Calculated properties

Calculations on the transition state in the aqueous cleavage of the Ge-Ge bond of Ge(GeH3)3-GeH3 (a cluster model of germanium) by acid hydrolysis with H3O⁺ (3 further explicit waters, etchant at 1 mol/L, direct path with no adduct; at this point: Ge-O forms, Ge-Ge breaks and 2 H transfers) with ωB97M-V/SMD//B3LYP-D4 yield a Ge–Ge(leaving group) Wiberg bond index of 0.51, an IAO charge on the central Ge atom of 0.00 e and an IAO partial charge of the leaving germanium atom of 0.42 e.
With ωB97M-V/SMD//B3LYP-D4, we obtain for the third intermediate in the aqueous oxidation of the Ge-Ge bond of Ge(OH)3-GeH3 (a cluster model of germanium) by peracetic acid with HF (3 further explicit waters, etchant at 1 mol/L, its parts already together, multistep oxidation; at this point: adduct) a Ge–Ge(leaving group) Wiberg bond index of 0.89, an IAO charge on the central Ge atom of 1.33 e, an IAO partial charge of the leaving germanium atom of 0.28 e and a Wiberg bond index of the newly formed Ge–F bond of 0.50.